Computed values

## w-AlN, complex formed by calcium incorporated on the aluminum sublattice and calcium incorporated on the aluminum sublattice, minimum-energy configuration at every charge state
DFT-r2SCAN results
remark: not checked against measurements
relaxation volume (charge -1, Fermi level at the valence band top): 24.5 Å³
relaxation volume (charge -1, Fermi level at the conduction band bottom): 17.8 Å³
slope of the formation energy with tensile biaxial strain in the (001) plane (charge -1, Fermi level at the valence band top): -707 meV/%
slope of the formation energy with tensile strain under uniaxial stress along [100] (charge -1, Fermi level at the valence band top, minimum over orientations): -261 meV/%
slope of the formation energy with tensile strain under uniaxial stress along [100] (charge -1, Fermi level at the valence band top, maximum over orientations): -248 meV/%

## HfZrO$_{4}$ (Pc), complex formed by yttrium incorporated on the hafnium sublattice and scandium incorporated on the hafnium sublattice, atomically ordered alloy, global-minimum geometry for each charge state q
DD-r2SCAN results
remark: the pair may not be bound; not checked against measurements
relaxation volume (charge -2, Fermi level at the valence band top): 8.7 Å³
relaxation volume (charge -2, Fermi level at the conduction band bottom): 4.4 Å³
slope of the formation energy with tensile biaxial strain in the (001) plane (charge -2, Fermi level at the valence band top): -142 meV/%
slope of the formation energy with tensile strain under uniaxial stress along [100] (charge -2, Fermi level at the valence band top): 8 meV/%

## 4H-SiC, complex formed by fluorine in an interstitial position and gallium incorporated on the silicon sublattice, minimum-energy configuration at every charge state
DFT-r2SCAN results
remark: not checked against measurements
relaxation volume (charge 0): 14.3 Å³
slope of the formation energy with tensile biaxial strain in the (001) plane (charge 0): -196 meV/%
slope of the formation energy with tensile strain under uniaxial stress along [100] (charge 0, minimum over orientations): -93 meV/%
slope of the formation energy with tensile strain under uniaxial stress along [100] (charge 0, maximum over orientations): -72 meV/%

## alpha-Al$_{2}$O$_{3}$, complex formed by silicon incorporated on the aluminum sublattice and magnesium incorporated on the aluminum sublattice, minimum-energy configuration at every charge state
HSEsol results
remark: the pair may not be bound; not checked against measurements
relaxation volume (charge -2, Fermi level at the valence band top): 13.3 Å³
relaxation volume (charge -2, Fermi level at the conduction band bottom): -2.6 Å³
slope of the formation energy with tensile biaxial strain in the (001) plane (charge -2, Fermi level at the valence band top): -578 meV/%
slope of the formation energy with tensile strain under uniaxial stress along [100] (charge -2, Fermi level at the valence band top, minimum over orientations): -220 meV/%
slope of the formation energy with tensile strain under uniaxial stress along [100] (charge -2, Fermi level at the valence band top, maximum over orientations): -193 meV/%

## B4 ZnO, complex formed by sulfur incorporated on the oxygen sublattice and lithium incorporated on the zinc sublattice, minimum-energy configuration at every charge state
DFT-r2SCAN results
remark: not checked against measurements
relaxation volume (charge -1, Fermi level at the valence band top): 7.0 Å³
relaxation volume (charge -1, Fermi level at the conduction band bottom): 5.3 Å³
slope of the formation energy with tensile biaxial strain in the (001) plane (charge -1, Fermi level at the valence band top): -58 meV/%
slope of the formation energy with tensile strain under uniaxial stress along [100] (charge -1, Fermi level at the valence band top, minimum over orientations): -18 meV/%
slope of the formation energy with tensile strain under uniaxial stress along [100] (charge -1, Fermi level at the valence band top, maximum over orientations): -10 meV/%

## cubic GaAs, complex formed by tellurium incorporated on the arsenic sublattice and a gallium-on-arsenic antisite defect, minimum-energy configuration at every charge state
DFT-r2SCAN results
relaxation volume (charge 0): 17.0 Å³
slope of the formation energy with tensile biaxial strain in the (001) plane (charge 0, minimum over orientations): -96 meV/%
slope of the formation energy with tensile biaxial strain in the (001) plane (charge 0, maximum over orientations): -71 meV/%
slope of the formation energy with tensile strain under uniaxial stress along [110] (charge 0, minimum over orientations): -63 meV/%
slope of the formation energy with tensile strain under uniaxial stress along [110] (charge 0, maximum over orientations): -7 meV/%

## monoclinic HfO2 (P21/c), N on O's site next to S on O's site, in its lowest form at each charge
DFT-r2SCAN results
remark: not checked against measurements
relaxation volume (charge +1, Fermi level at the valence band top): 6.8 Å³
relaxation volume (charge +1, Fermi level at the conduction band bottom): 7.6 Å³
slope of the formation energy with tensile biaxial strain in the (001) plane (charge +1, Fermi level at the valence band top): -243 meV/%
slope of the formation energy with tensile strain under uniaxial stress along [100] (charge +1, Fermi level at the valence band top): -34 meV/%

## diamond-cubic Ge (Fd$\bar{3}$m), complex formed by hydrogen in an interstitial position and a monovacancy, minimum-energy configuration at every charge state
DFT-r2SCAN results
relaxation volume (charge 0): -9.3 Å³
slope of the formation energy with tensile biaxial strain in the (001) plane (charge 0, minimum over orientations): 26 meV/%
slope of the formation energy with tensile biaxial strain in the (001) plane (charge 0, maximum over orientations): 109 meV/%
slope of the formation energy with tensile strain under uniaxial stress along [110] (charge 0, minimum over orientations): -12 meV/%
slope of the formation energy with tensile strain under uniaxial stress along [110] (charge 0, maximum over orientations): 120 meV/%

## rutile SnO$_{2}$ (P4$_{2}$/mnm), complex formed by indium incorporated on the tin sublattice and aluminum incorporated on the tin sublattice, minimum-energy configuration at every charge state
DFT-HSE06 results
remark: the pair may not be bound; not checked against measurements
relaxation volume (charge -2, Fermi level at the valence band top): -2.2 Å³
relaxation volume (charge -2, Fermi level at the conduction band bottom): -19.8 Å³
slope of the formation energy with tensile biaxial strain in the (001) plane (charge -2, Fermi level at the valence band top): 4 meV/%
slope of the formation energy with tensile strain under uniaxial stress along [100] (charge -2, Fermi level at the valence band top): 1 meV/%

## β-Ga$_{2}$O$_{3}$ (C2/m), complex formed by silicon incorporated on the gallium sublattice and lithium incorporated on the gallium sublattice, minimum-energy configuration at every charge state
DFT-r2SCAN results
remark: not checked against measurements
relaxation volume (charge -1, Fermi level at the valence band top): -1.7 Å³
relaxation volume (charge -1, Fermi level at the conduction band bottom): -9.0 Å³
slope of the formation energy with tensile biaxial strain in the (001) plane (charge -1, Fermi level at the valence band top): 11 meV/%
slope of the formation energy with tensile strain under uniaxial stress along [100] (charge -1, Fermi level at the valence band top): -8 meV/%

## diamond cubic Si, complex formed by substitutional platinum and substitutional bismuth, minimum-energy configuration at every charge state
DFT-HSE06 results
remark: the spin is unsure
relaxation volume (charge 0): 13.8 Å³
slope of the formation energy with tensile biaxial strain in the (001) plane (charge 0, minimum over orientations): -194 meV/%
slope of the formation energy with tensile biaxial strain in the (001) plane (charge 0, maximum over orientations): -38 meV/%
slope of the formation energy with tensile strain under uniaxial stress along [110] (charge 0, minimum over orientations): -152 meV/%
slope of the formation energy with tensile strain under uniaxial stress along [110] (charge 0, maximum over orientations): 15 meV/%

## Si2N2O (Cmc21), N on O's site next to interstitial H, in its lowest form at each charge
HSEsol results
remark: not checked against measurements
relaxation volume (charge 0): 0.5 Å³
slope of the formation energy with tensile biaxial strain in the (001) plane (charge 0): -32 meV/%
slope of the formation energy with tensile strain under uniaxial stress along [100] (charge 0): -37 meV/%